Simulation summary

monoclinic NaBiO$_{2}$(001) (C2/c, monoclinic), 4.8 Å thin film / HSE06@PBE / calculated direct band gap: 3.635 eV
trigonal AgAl(10$\bar{1}$0) (P$\bar{3}$m1, trigonal), 10.3 Å thin film / WC (remark: doubtful: it includes the strain energy of another functional's geometry) / surface energy: 1.0 J/m2
monoclinic WMoGe$_{2}$Si$_{2}$ (Cm, monoclinic) / PET-OMat-S (machine-learned potential) / bulk modulus K: 180 GPa
cubic VMn (Pm$\bar{3}$m, cubic), neutral vanadium vacancy (Vac$_\text{V}$), 32 atoms per supercell / DFT-LDA (remark: doubtful: the average over energy may be far from the value at the Fermi level itself, and can even change the other way) / density of states within about 0.4 eV of the Fermi energy: 0.671 states/eV per atom